First-principles data

r2SCAN+rVV10 predicts that a surface Ti atom (bonded to 5 O, and to Cl of the adsorbate; 0.8 Å below the adsorbate-free surface's top heavy atom; one of 3 alike) beside intact adsorbed HfCl4 on clean (101)-oriented anatase-type TiO2 surface (surface coverage 0.86 nm⁻²) has a shortest bond length Ti-O of 1.84 Å, a longest bond length Ti-O of 2.01 Å and a bond length Ti-Cl (to the adsorbate) of 2.48 Å.